- NaLi2Ta3O6 [Cm]: GAM E_f -1.81 eV per atom
- cubic VCu₃ [Fm-3m, cubic]: r2SCAN E_f 0.16 eV per atom
- LaInO3 [P63/mmc]: r²SCAN+D3(BJ) E_f -2.80 eV per atom
- monoclinic AgHg₂GaSe₂S₂ [Cm, monoclinic]: PBEsol E_f -0.28 eV per atom
- tetragonal Ba₂SrCaCu [P4/mmm, tetragonal]: PET-OMat-S (machine-learned potential) E_f 0.01 eV per atom
- orthorhombic Ti₃GeO₈ [Pmmm, orthorhombic]: r²SCAN+D3(BJ) E_f -2.96 eV per atom
- rhombohedral scandium sesquisulfide [R-3, rhombohedral]: r²SCAN+D3(BJ) E_f -2.28 eV per atom; vs experimental value: Sc2S3 (Fddd): formation enthalpy -1171.5 kJ/mol (298 K)
- tetragonal ZrV₃Ru₄ [P4/mmm, tetragonal]: HSE06 (remark: doubtful) E_f -0.52 eV per atom
- tetragonal CdPbS₂ [P4/mmm, tetragonal]: RPA@r²SCAN E_f -0.65 eV per atom
- orthorhombic Hf₃Zr₂TiSn₂ [Fmmm, orthorhombic]: HSE06 E_f -0.29 eV per atom
- rhombohedral Cd₂Zn₃Te₅ [R3m, rhombohedral]: r2SCAN E_f -0.54 eV per atom
- Ag2Ga2STe3 [C2]: AM05 (remark: doubtful: it includes the strain energy of another functional's geometry) E_f -0.27 eV per atom
- orthorhombic Y₂Fe₂Ga [Immm, orthorhombic]: LDA (remark: doubtful: it includes the strain energy of another functional's geometry) E_f -0.20 eV per atom
- MgRhCu2 [P4/mmm]: SCAN E_f -0.22 eV per atom
- orthorhombic Hf₂PtNi [Amm2, orthorhombic]: HSE06 (remark: doubtful: it includes the strain energy of another functional's geometry) E_f -0.86 eV per atom
- RuNiCuGa [F-43m]: PBEsol E_f -0.09 eV per atom